Simulation summary

| crystal | space group | system | theory | result |
|---|---|---|---|---|
| trigonal PbLaSbO6 | #149 | - | HSE06 | computed lowest direct bandgap 3.94 eV; D_calc 7.04 g/cc; signed distance to the hull of all other phases (positive above) 8 meV/atom |
| orthorhombic BeV2O6 (beryllium vanadium oxide) | #21 | - | PBE | magnetization M 0.00 Bohr magnetons per atom |
| orthorhombic LaSeCl | #62 | - | r²SCAN+rVV10 | static relative permittivity 17.4 |
| tetragonal intermetallic La2LuAl | #123 | - | r2SCAN | enthalpy of formation -0.17 eV/atom |
| tetragonal AgZn2InSe4 (silver zinc indium selenide) | #82 | - | r2SCAN | total (electronic + ionic) dielectric constant used for polaron modeling 10.5 |
| LiCa2ScO4 | C2 | - | r2SCAN | average volume per atom 12.0 Å³ per atom |
| cubic Li3GaN2 (lithium gallium nitride) | #206 | - | the Wannier-Mott model (on r²SCAN's masses and permittivity) | exciton Bohr radius (Wannier-Mott model) 10.8 Å; exciton binding energy in the hydrogenic Wannier model 0.141 eV |
| ScSeBr | Pmmn | - | r²SCAN+rVV10, averaged at 300 K | average effective mass of holes 0.59 m_0 |
| T2-W5SiB2 | - | wavelength: 633, thickness: 10 | PBEsol, from the optical spectrum | conduction-electron plasma energy 5.15 eV |
| rhombohedral TiSnO3 (titanium tin oxide) | #148 | - | a calculation of effective masses (r²SCAN on HSE06's structure, without spin-orbit coupling) | averaged hole mass from the r2SCAN meta-GGA 0.59 m_0; DOS effective mass of electrons m_de 5.99 m_0; electron effective mass in the lightest direction 1.72 m_0; maximum directional electron effective mass 1.83 m_0; splitting between the lowest and next conduction bands at the conduction band minimum 0.32 eV; hole density-of-states effective mass 0.59 m_0 |
| LiBiS2 | P4/nmm | - | r²SCAN+rVV10, averaged at 300 K | average effective mass of holes 0.26 m_0 |
| orthorhombic CaTi3Sb4 (calcium titanium antimonide) | #69 | - | PBEsol | magnetization M 0.00 Bohr magnetons per atom |